When Li2Bi2SiTe5 (space group P1) is calculated with HSE06, the calculated bandgap energy is 0.27 eV.

When AgWO3 (space group Pm-3m, no. 221) is calculated with r2SCAN, from the optical spectrum, the Drude plasma frequency is 5.10 eV.

When Ce2RuCN2 (space group Immm, no. 71) is calculated with phonons alone in r2SCAN, at 300 K, the electronic mean free path ℓ at T = 300 K calculated with r²SCAN is 6.9 nm.

We ran r2SCAN+D4 on YSbTe4 (space group P4mm) and found that its formation energy from the elements is -0.71 eV atom⁻¹.

We ran r²SCAN on W2ReOs4SiB2 (space group P4/mbm, no. 127) and found that its reflectance at a wavelength of 58.4 nm from time-dependent density functional theory is 38.8 %, its reflectance at a wavelength of 30.4 nm from time-dependent density functional theory is 0.71 %, its absorption length at 58.4 nm (TDDFT) is 4.7 nm and its absorption length at 30.4 nm (TDDFT) is 20.6 nm.

We ran r2SCAN+rVV10 on Ca2PbBr6 (space group P-31m, no. 162) and found that its highest value of the Brillouin figure n⁷p²/(ρv) is 472 10⁻⁹ m² s/kg, its pressure derivative of the average refractive index (dn/dP) is 19.41 10⁻³ per GPa, its stress-optical constant C_max is 35.8 per TPa and its maximum acousto-optic figure of merit M_2 for longitudinal waves is 26.72 10⁻¹⁵ s³/kg.

When AlB2 (space group P6/mmm, no. 191) is calculated with PBEsol, the Allen–Dynes logarithmic average frequency is 47.7 meV, the intrinsic London penetration depth is 26 nm, the intrinsic coherence length ξ_0 is 969 nm, the relative width of the superconducting gap distribution on the Fermi surface is 106 % and the twice the first moment of the Eliashberg function α²F(ω) is 1473 meV².

When Nd4Ti3O12 (space group R-3, no. 148) is calculated with r²SCAN (remark: without LO-TO splitting), the maximum zone-center phonon frequency (no LO-TO splitting) is 767 1/cm.